Simulation summary

Task: estimate the r2SCAN with HSE06 band edges result for a largely disordered LaPt gate electrode on Al2O3, with 4.5 O/nm² at the interface (remark: a learned potential made the glass; doubtful).
Answer: p-type barrier height 4.78 eV

Task: estimate the DFT-HSE06 result for the Ga2AsP (100) [zincblende (110)]/GaP (110) heterointerface (remark: not checked against measurements).
Answer: valence band step from GaP to Ga2AsP 0.36 eV and conduction band step from GaP to Ga2AsP -0.09 eV

Task: estimate the r2SCAN+rVV10 with HSE06 band edges result for a film of TaB (111) on IrAs3 (110) (remark: this method failed a lab check: a barrier's change between two metals on one substrate).
Answer: n-type barrier height 1.07 eV and p-type barrier height -0.34 eV

Q: What does r2SCAN+rVV10 give for Fe2B (001) deposited on ZrGeO4 (001) (remark: this method failed a lab check: work of separation)?
A: The work per unit area to separate the interface into two free surfaces is 2.03 J/m^2.